Computed values

Within r2SCAN ΔSCF on r2SCAN+rVV10 geometries, a surface Cu atom (bonded to 9 Cu, and to I of the adsorbate; level with the adsorbate-free surface's top heavy atom; one of 2 alike) beside intact adsorbed EtI on pristine Cu(111) (coverage = 1.14/nm2) (remark: its lab check passed, but had no case like this) is found to have a core-level Cu 2p3/2 binding energy (from the Fermi level, calibrated to one measured line) of 932.71 eV, a core-level Cu 2p3/2 binding-energy shift (relative to the substrate's own line) of -0.10 eV, an initial-state part of the Cu 2p3/2 shift (relative to the substrate's own line) of -0.20 eV and a final-state (screening) part of the Cu 2p3/2 shift (relative to the substrate's own line) of 0.10 eV.
Within RPBE + transition-state theory with a kT/h prefactor, a Si dangling bond (Si₂Ge back-bonds) near the interface of HfO2/SiO2 with Si0.75Ge0.25(001) strained to the Si lattice (0.4 Å into the Si0.75Ge0.25 from interface 1, the upper (001) face of Si0.75Ge0.25 against SiO2, total charge 0, reaction: Si-H → bare Si + H in a nearby bond) (remark: one path at one site in one model; the same calculation in HSE06 missed its lab check) is found to have a log10 of the zero-point-corrected forward rate per second (at 125 °C) of -15.2 and a log10 of the zero-point-corrected forward rate per second (at 400 °C) of -3.5.
Within harmonic transition-state theory on r2SCAN+rVV10//rev-vdW-DF2, the reaction Ru(Cp)* → Ru* + (Cp)* on Ru/Si-terminated CsCl-type RuSi(110) (remark: the same calculation in rev-vdW-DF2 missed its lab check on barriers) is found to have a log10 of the forward rate constant in s⁻¹ (200 °C) of -7.5, a log10 of the forward rate constant in s⁻¹ (300 °C) of -4.0, a log10 of the forward rate constant in s⁻¹ (400 °C) of -1.5 and a log10 of the backward rate constant in s⁻¹ (300 °C, per site at unit coverages) of 10.7.
Within PBEsol on HSE06 geometries, interstitial H (charge -1; 3.4 Å into the orthorhombic Hf0.5Zr0.5O2 from the interface; nearest its centre are H at 0.0 Å, Zr at 2.0 Å and Hf at 2.0 Å) in a stack of amorphous SiO2 with an orthorhombic Hf0.5Zr0.5O2(100) overlayer (remark: atoms' shifts narrowly missed their lab check; one small model of the interface; the alloy is an ordered stand-in) is found to have an initial-state Zr 3d binding-energy shift caused by the defect (one atom 2.0 Å from the defect's centre) of -0.39 eV, an initial-state Hf 4f binding-energy shift caused by the defect (one atom 2.0 Å from the defect's centre) of -0.31 eV, an initial-state O 1s binding-energy shift caused by the defect (one atom 2.1 Å from the defect's centre, the lower in value of 2 sorts there) of -0.39 eV, an initial-state O 1s binding-energy shift caused by the defect (one atom 2.1 Å from the defect's centre, the higher in value of 2 sorts there) of -0.18 eV, an initial-state O 1s binding-energy shift caused by the defect (mean over 2 atoms 2.3 Å from the defect's centre) of -0.03 eV and an initial-state O 1s binding-energy shift caused by the defect (one atom 2.4 Å from the defect's centre) of -0.20 eV.
An In atom (neighbours O at 2.11, 2.15, 2.17, 2.19 and 2.24 Å; nearest metal Zn at 3.13 Å; 2.07 Å from the defect) with the most spin in its sphere at an O vacancy (charge +1; the missing O was bonded to 3 In and 1 Ga; nearest metals In at 2.1 Å, In at 2.3 Å, Ga at 2.3 Å, In at 2.5 Å and Ga at 3.4 Å) in amorphous InGaZnO4 was studied in LAK on r2SCAN geometries (remark: not checked against measurements; a learned potential made the glass; it may ionize in a larger cell; the isotropic part lacks core polarization; this form is never the stable one in HSE06), where its isotropic ¹¹⁵In hyperfine coupling equals 1351 MHz, its principal ¹¹⁵In hyperfine value (smallest in size) equals 1323 MHz, its principal ¹¹⁵In hyperfine value (middle in size) equals 1324 MHz and its principal ¹¹⁵In hyperfine value (largest in size) equals 1406 MHz.
Within PBEsol, Ga2O3 (C2/m) (β-gallia-type structure, axes b < c < a, β = 104°, in tension along [001], other stresses relaxed) (remark: the same calculation in r2SCAN missed its lab check; the functionals may not fail in the same way) is found to have an ideal tensile strength (first peak of the true stress) of 12.2 GPa.
an extra Rh atom in amorphous Ru50Ti50 (relaxed from the largest voids, mean over sites) was studied in RPBE on r2SCAN geometries (remark: not checked against measurements; a learned potential made the glass), where its solution energy (against bulk Rh) equals -0.80 eV and its solution energy at the easiest hop's saddle (against bulk Rh) equals 0.37 eV.
Within harmonic transition-state theory on r2SCAN+rVV10//rev-vdW-DF2, HBr(ads) → Br(ads) + H(ads) on Mo(110) with 6.2 Br atoms per nm² preadsorbed (surface cell area 1.12 nm²) (remark: the same calculation in rev-vdW-DF2 missed its lab check on clean surfaces' barriers; the saddle is mainly another motion than the bond's breaking) is found to have a log10 of the forward rate constant in s⁻¹ (200 °C) of 13.0, a log10 of the forward rate constant in s⁻¹ (300 °C) of 13.1, a log10 of the forward rate constant in s⁻¹ (400 °C) of 13.1 and a log10 of the backward rate constant in s⁻¹ (300 °C, per site at unit coverages) of -7.4.
perovskite SrTiO3 with 1 Ba for Sr in 4 formula units ((001) film clamped to the lattice of SrRuO3, space group Pm, pseudocubic axes a ≤ b) was studied in LDA (remark: not checked against measurements; for one orientation of the dopants; the cell is polar, so this may be a frozen ferroelectric's response; its symmetry isn't settled; omits the quantum motion that keeps real SrTiO3 non-polar; includes local shifts around the defects), where its ionic polarization from formal charges equals 9.9 μC/cm².
The reaction O-H* + (O)2Zr(C5H5)(NMe2)* → (O)3Zr(C5H5)* + HNMe2 (later ligand exchange; following O-H* + ZrCp(NMe2)3 → O-Zr(C5H5)(NMe2)2* + HNMe2 and then O-H* + O-Zr(C5H5)(NMe2)2* → (O)2Zr(C5H5)(NMe2)* + HNMe2; the grafted Zr is bonded to two O of the surface) on amorphous SiO2 with an areal OH density of 4.1 groups/nm² (1.45 nm² surface cell) was studied in ωB97M-V//r2SCAN+rVV10 (remark: not checked against measurements; may be largely strain; one patch of a glass that a learned potential made), where its reaction energy (to the separated products) equals 0.16 eV, its reaction energy (to the adsorbed products, before desorption) equals -0.45 eV and its desorption energy of the gaseous product equals 0.61 eV.
Within optB88-vdW//rev-vdW-DF2, CHCC* → CCC* + H* on Ni(111) (remark: the same calculation in rev-vdW-DF2 missed its lab check) is found to have an activation barrier from the adsorbed reactant of 1.23 eV.
the gas-phase dissociative electron attachment e⁻ + IrF4 → IrF3 + F⁻ was studied in PBE0-D3(BJ)//ωB97X-D3(BJ) (remark: not checked against measurements), where its thermochemical threshold energy at 0 K equals 0.64 eV.
AlMe2Cl adsorbed on hydroxylated anatase TiO2(001), with 4.7 terminal OH per nm² (associative (non-dissociative) adsorption at 0.78 nm⁻²) was studied in r2SCAN+rVV10 (remark: not checked against measurements; the real surface's reconstruction is left out; counts from the monomer, though the vapour can be largely dimers; at best metastable, as a reacted form is lower in r2SCAN+rVV10), where its adsorption energy (negative if bound) equals -1.67 eV.
PdBiTe (P2_13) (at the r2SCAN equilibrium geometry) was studied in HSE06 + Boltzmann transport with a constant relaxation time (remark: the same calculation in r2SCAN missed its lab check on Hall coefficients for a constant mean free path; without dispersion, so weakly bound layers or chains may lie too far apart; the mean Hall coefficient's sign depends on the scattering that is assumed), where its ordinary weak-field Hall coefficient at 295 K (negative if electron-like) equals -1.85 ×10⁻¹⁰ m³/C.
SiH3(NMe2) adsorbed on bare Rh(111) (coverage 1.01 per nm², reacted: split into SiC2H6N (on Rh) and 3 × H (on Rh), 3 Si-H bonds opened) was studied in rev-vdW-DF2, where its shortest bond from adsorbate Si to surface Rh equals 2.28 Å.
the Σ35 (513)[11-2] symmetric tilt grain boundary in fcc Au was studied in r2SCAN (remark: not checked against measurements), where its work of separation equals 1.77 J/m².